First-principles data

At the WC level, Al4PAs3 (Pmm2) (remark: doubtful: it includes the strain energy of another functional's geometry) shows a formation energy from the elements of -0.49 eV per atom.